Calculated properties

## a shorted capacitor of wurtzite Al0.67Sc0.33N (0001) between Mo(110) electrodes, 8 cation planes thick, ordered alloy with zigzag chains of the rarer cation, bcc Mo strained to fit the film, single domain, with 1/3 F added for each outermost cation at its top interface, polarized away from the top interface
PBEsol on r2SCAN+rVV10 geometries results
remark: not checked against measurements; an interface reacted; includes any change in the interface's reconstruction
energy change from the stoichiometric interface (relative to F2 at 0 K, uncorrected): -3.36 eV per F added

## a shorted capacitor of polar (Pca21) ZrO2 (111) between Ru(0001) electrodes, 6 cation planes thick, hcp Ru strained to fit the film, abrupt single-domain model, polarization counted from cubic fluorite, with 1/2 F added for each outermost cation at its top interface, polarized away from the top interface
PBEsol on r2SCAN+rVV10 geometries results
remark: not checked against measurements; includes any change in the interface's reconstruction
energy change from the stoichiometric interface (relative to F2 at 0 K, uncorrected): -2.99 eV per F added